First-principles data

TiAgIn in F-43m; PET-MAD-S 1.6 (machine-learned potential); mean atomic volume: 21.0 A^3/atom
In5As2Sb3 in I-4m2; r2SCAN; mean atomic volume: 32.4 A^3/atom
Fe3CoNi in Cmcm; PBEsol; mass density: 8.671 g/cc; average nearest-neighbor distance: 2.397 Å; unit-cell parameter a: 3.892 Å; b: 19.21 Å; c-axis length: 2.921 Å; mean nearest-neighbour (NN) distance of cobalt for a coordination number of 8: 2.411 Å
Ge2SnTe2S2 in Cm; rev-vdW-DF2; mean atomic volume: 26.9 A^3/atom
In3GaP4 in P-43m; r2SCAN; highest Γ-point phonon frequency of the simulation cell: 334.9 cm^-1; ΔE_mix vs. F-43m InP and F-43m GaP: 18.91 meV atom⁻¹
VPdGa2 in P4/mmm; PBEsol; incompressibility: 166 GPa
Hf2CO in P4/mmm; PBEsol; stiffness matrix element C13: 88.11 GPa; stiffness matrix element C33: 586.1 GPa; stiffness matrix element C44: 98.98 GPa; isotropic Poisson ratio (VRH): 0.265; polycrystalline longitudinal sound velocity: 5.657 km s⁻¹; polycrystalline shear wave velocity: 3.200 km s⁻¹
SrMgGa2 in Fm-3m; r2SCAN; calculated VBM–CBM gap: 0.00 eV